Mn3GaN (space group Pm-3m) by r2SCAN → gain of a non-collinear order over the lowest collinear one 44.2 meV per magnetic atom, gain of a non-collinear order with the crystal held 56.5 meV per magnetic atom, gain of a non-coplanar order over the lowest flat or collinear one 0.0 meV per magnetic atom, gain of the lowest order found, collinear or not, over the try's own 72.9 meV per magnetic atom, angle between the nearest spins that lie on no one line 120 °, net moment per magnetic atom with spins free to turn 0.00 μB
Ta4Co3Au2 (space group I4/mmm) by r2SCAN → gain of a non-collinear order over the lowest collinear one 0.0 meV per magnetic atom, gain of a non-collinear order with the crystal held 0.0 meV per magnetic atom, gain of a non-coplanar order over the lowest flat or collinear one 0.0 meV per magnetic atom, gain of the lowest order found, collinear or not, over the try's own 0.0 meV per magnetic atom, net moment per magnetic atom with spins free to turn 1.89 μB, magnetisation with spins free to turn 0.47 T
tetragonal Ru2TaO6 (ruthenium tantalum oxide) (space group P4_2/mnm, No. 136) by r2SCAN → gain of a non-collinear order over the lowest collinear one 0.0 meV per magnetic atom, gain of a non-collinear order with the crystal held 0.0 meV per magnetic atom, gain of a non-coplanar order over the lowest flat or collinear one 0.0 meV per magnetic atom, gain of the lowest order found, collinear or not, over the try's own 0.0 meV per magnetic atom, net moment per magnetic atom with spins free to turn 0.00 μB, magnetisation with spins free to turn 0.00 T
MnAuHg (space group I4mm) by r2SCAN → gain of a non-collinear order over the lowest collinear one 0.0 meV per magnetic atom, gain of a non-collinear order with the crystal held 0.0 meV per magnetic atom, gain of a non-coplanar order over the lowest flat or collinear one 0.0 meV per magnetic atom, gain of the lowest order found, collinear or not, over the try's own 0.0 meV per magnetic atom, net moment per magnetic atom with spins free to turn 4.48 μB, magnetisation with spins free to turn 0.96 T
rhombohedral Tl4RhRu3O14 (thallium rhodium ruthenium oxide) (space group R-3m, No. 166) by r2SCAN → gain of a non-collinear order over the lowest collinear one 4.4 meV per magnetic atom, gain of a non-collinear order with the crystal held 7.3 meV per magnetic atom, gain of a non-coplanar order over the lowest flat or collinear one 0.0 meV per magnetic atom, gain of the lowest order found, collinear or not, over the try's own 4.4 meV per magnetic atom, angle between the nearest spins that lie on no one line 120 °, net moment per magnetic atom with spins free to turn 0.00 μB
orthorhombic YMnB2 (yttrium manganese boride) (space group Pnma, No. 62) by r2SCAN → gain of a non-collinear order over the lowest collinear one 24.8 meV per magnetic atom, gain of a non-collinear order with the crystal held 35.9 meV per magnetic atom, gain of a non-coplanar order over the lowest flat or collinear one 0.0 meV per magnetic atom, gain of the lowest order found, collinear or not, over the try's own 24.8 meV per magnetic atom, angle between the nearest spins that lie on no one line 90 °, net moment per magnetic atom with spins free to turn 0.00 μB
pyrochlore Pb4Ru4O13 by r2SCAN → gain of a non-collinear order over the lowest collinear one 0.0 meV per magnetic atom, gain of a non-collinear order with the crystal held 0.0 meV per magnetic atom, gain of a non-coplanar order over the lowest flat or collinear one 0.0 meV per magnetic atom, gain of the lowest order found, collinear or not, over the try's own 0.0 meV per magnetic atom, net moment per magnetic atom with spins free to turn 0.00 μB, magnetisation with spins free to turn 0.00 T